Task: estimate the PET-OMat-S (machine-learned potential) result for the (010) surface plane of SnGe5 (Imm2) (6.2 Å film, hydrogen-capped).
Answer: surface energy relative to the bulk and H2 molecules 0.252 J/m²

Q: What does PBE give for Pb at the Bi position (PbBi) (site 1 of 3) in a sheet of Bi3SbTe6 (1 in 6)?
A: The lattice constant a is 4.396 Å, the lattice constant b is 7.618 Å, the height between the outermost atoms is 7.578 Å, the mean distance from the doped site to its 6 nearest neighbours is 3.224 Å and the change in area per atom is -0.086 %.

Q: What does PBE give for the (11-20) surface plane of Sc4InGa (P-6m2) (9.9 Å film)?
A: The mean distance to the nearest neighbour is 2.921 Å, the distance between the film's outermost nuclei is 7.844 Å and the shortest distance between two atoms is 2.812 Å.

Q: What does PBE give for the (100) surface plane of low cristobalite (SiO2) (10.2 Å film)?
A: The mean distance to the nearest neighbour is 1.597 Å, the distance between the film's outermost nuclei is 9.462 Å and the shortest distance between two atoms is 1.539 Å.

Task: estimate the PBE result for a (0001) film of La (about 9 Å thick, with Y for the outermost La).
Answer: work function 3.24 eV

Task: estimate the PBEsol result for a neutral Ni vacancy (VNi) in MnNiP (P-62m) (27-atom cell).
Answer: mean outward shift of the defect site's first shell of neighbours -0.092 Å and largest shift of a host atom 0.121 Å

Q: What does LDA give for the (100) surface plane of In2GaP3 (Imm2) (6.0 Å film)?
A: The ionization potential is 5.41 eV.

Q: What does PBE+D3(BJ) give for LiAu2 (P-3m1) (under +1.2% of biaxial strain in the (0001) plane ({111} on the underlying cubic axes)) (remark: doubtful)?
A: The density of states within about 0.4 eV of the Fermi level is 0.227 states/eV per atom.

Q: What does r²SCAN give for K5Sr2Sb3 (I4/mmm)?
A: The volume is 41.8 Å³/atom.

Task: estimate the PBE result for P at the C position (PC) in TiC (P63/mmc) (1 in 16).
Answer: lattice constant a 3.654 Å, lattice constant c 4.326 Å, mean distance from the doped site to its 5 nearest neighbours 2.295 Å and change in volume per atom 3.161 %

Q: What does r²SCAN give for Zn4S3O (Pm-3m) (remark: doubtful)?
A: The density of states within about 0.4 eV of the Fermi level is 0.057 states/eV per atom.

Task: estimate the PBEsol+SOC result for the (11-20) surface plane of PtAg (P-6m2) (5.6 Å film).
Answer: calculated band gap 0.00 eV

Q: What does rVV10 give for a sheet of V2F3Br3 (remark: doubtful)?
A: The work function is 5.84 eV.

Task: estimate the PBE+D3(BJ) result for a neutral Sb vacancy in a sheet of Sb2SeTe2 (35-atom cell) (remark: doubtful).
Answer: work function 4.86 eV

Q: What does PBEsol give for Sn2SiGeO8 (Immm)?
A: The volume is 10.4 Å³/atom.

Q: What does PBE give for a neutral Sb-on-In antisite defect (SbIn) in CuPt-ordered InGaSb2 (28-atom cell) (remark: doubtful)?
A: The net spin moment of the cell is 0.248 μB and the largest spin moment on one atom is 0.033 μB.